Compound & Space group & System & Theory & Remark & Result \\
\hline
monoclinic GaTeI & P21/c & - & r2SCAN+D4, averaged at 300 K & - & avg. mh* 1.49 m_e \\
YPt2B2C & I4/mmm & - & r2SCAN & - & volume per atom 12.8 Å^3/atom \\
hexagonal CaTe (calcium monotelluride) & P63/mmc & NSP calculation & r2SCAN+rVV10 & - & calculated Eg (direct) 2.80 eV \\
rhombohedral Sr2ThMn2As4 & R-3m & - & r2SCAN & - & magnetization M 0.00 μB/atom \\
MgCuAs & P4/nmm & - & r2SCAN & - & calculated density 5.50 g/cm³; energy relative to competing phases 22 meV/atom; cohesive energy (E_coh) 3.25 eV per atom \\
Pd2ZrTe2 & I-42d & - & r2SCAN+rVV10 & - & volume per atom 24.6 Å^3/atom \\
trigonal Rb2BiS2F & P-3m1 & - & r2SCAN+rVV10 & - & volume per atom 26.2 Å^3/atom \\
hexagonal HfSe & P63/mmc & - & PBEsol & - & phonon-limited electrical resistivity at 300 K in the lowest-resistivity direction 24.17 uOhm cm; resistivity anisotropy ρ_max/ρ_min 1.00; phonon contribution to the electrical resistivity at 77 K (Ziman formula) 4.22 uOhm cm; phonon-limited temperature coefficient of resistivity α (300 K) 0.36 % per K; electron momentum relaxation time at 300 K (Drude model) 16.1 fs; plasma frequency (PBEsol) 3.55 eV \\
cubic Na2Sn2O3 & I213 & compare: mixture & RPBE against the same mixture & - & E_RPBE(compound) − E_RPBE(competing-phase mixture) 62 meV/atom \\
cubic ArCs2PdBr6 & Fm-3m & - & r2SCAN+rVV10 & - & volume per atom 35.3 Å^3/atom \\
Y6RuGa & P21/m & - & r2SCAN & - & site magnetic moment (max.) 0.06 μ_B; magnetisation μ0M 0.05 T; abs((N_↑ − N_↓)/(N_↑ + N_↓)) at EF 25 %; energy by which FM order is favored over the best competing order 10 meV per magnetic atom \\
orthorhombic PdAu2 & Immm & - & r2SCAN & - & ΔHf -0.10 eV per atom \\
O1-lithium titanium disulfide & - & - & r2SCAN & the magnetic order is undecided & magnetization M 0.22 μB/atom \\
tetragonal CaPd2P2 & I4/mmm & - & r2SCAN & - & unscreened plasma frequency ωp from the r²SCAN functional 5.10 eV; line resistivity at 8 nm linewidth and 300 K (square cross-section, r2SCAN) 20.0 uOhm cm; phonon-limited resistivity at 77 K from the Ziman formula (r2SCAN) 3.48 uOhm cm; temperature coefficient of the phonon-limited resistivity at 300 K in r2SCAN 0.36 % per K; Drude mean free time of electrons at 300 K from the r2SCAN functional 9.4 fs; resistivity anisotropy ρ_max/ρ_min 2.64 \\
titanium(IV) oxide-II & - & temperature: 300 & r2SCAN & - & largest principal value of the r2SCAN BTE lattice thermal conductivity tensor at 300 K 9.10 W m⁻¹ K⁻¹; lowest directional κL at 300 K (r2SCAN, phonon BTE) 5.40 W m⁻¹ K⁻¹; highest-to-lowest directional ratio of lattice thermal conductivity κl at 300 K obtained by solving the BTE with r2SCAN force constants 1.69; directionally averaged lattice thermal conductivity κl at 300 K for a monoisotopic composition (Peierls–Boltzmann equation, r2SCAN) 7.64 W m⁻¹ K⁻¹; mean ratio of phonon line width to phonon frequency at 300 K (DFT-BTE, r2SCAN) 2.7 %; coherence fraction κC/(κP + κC) at 300 K from r2SCAN BTE calculations 10 % \\
rhombohedral ordered NaCd0.5Zn0.5F3 & R3 & - & r2SCAN & - & volume per atom 13.2 Å^3/atom \\
triclinic W3O6(BO3)2 & P1 & - & HSE06 & - & calculated Eg (direct) 4.06 eV \\
Fe4Al & R-3m & - & r2SCAN & - & calculated energy gap 0.00 eV \\
rhombohedral Li2CoAlO4 & R-3m & temperature: 300 & Boltzmann equation in PET-MAD, on a structure that the potential relaxed and DFT didn't & - & average phonon thermal conductivity at 300 K from Boltzmann transport with an ML potential 16.89 W m⁻¹ K⁻¹; BTE-calculated κ_latt in the direction of easiest heat flow at 300 K (ML interatomic potential) 22.83 W m⁻¹ K⁻¹; Boltzmann-transport lattice thermal conductivity κl along the poorest-conducting direction at 300 K from a machine-learned force field 5.01 W m⁻¹ K⁻¹; ratio of maximum to minimum directional lattice thermal conductivity at 300 K from the Boltzmann transport equation with a machine learning interatomic potential 4.56; mean lattice contribution to the thermal conductivity at 300 K with all elements monoisotopic (Boltzmann equation, machine-learnt potential) 17.22 W m⁻¹ K⁻¹; mean relative phonon linewidth at 300 K (BTE, machine-learning potential) 1.7 % \\
CsScF3 & P63/mmc & - & r2SCAN+rVV10, from the optical spectrum & - & conduction-electron plasma energy 2.70 eV \\
HoCuS2 & P3m1 & temperature: 300, carriers: holes, doping: 19 & AMSET in r2SCAN with spin-orbit coupling & - & μp at 300 K from AMSET 46 cm²/(V s); p-type Seebeck coefficient S (10¹⁹ cm⁻³, 300 K, AMSET) 304 μV/K; AMSET-calculated p-type power factor maximized over carrier concentration at 300 K 19.0 μW/(cm K²) \\
triclinic CuHgSi3As5 & P1 & gap: HSE06, wavelength: 589, thickness: 500 & r2SCAN with independent particles and HSE06's gap, where absorption reaches 1 per μm & - & absorption onset (α = 1 μm⁻¹) 1.31 eV \\
trigonal Th3C2Te & P-3m1 & wavelength: 633, thickness: 10 & PBEsol & - & lowest of the three principal plasma energies 0.87 eV; ωp,mid/ωp,max (principal values) 1; spectral reflectance at 633 nm 37 %; −ε′/ε″ (633 nm) 0.00; L* value 69; CIELAB a* -4 \\
GdSbO2Br2 & P4mm & - & r2SCAN+rVV10 & - & ΔHf -2.17 eV per atom \\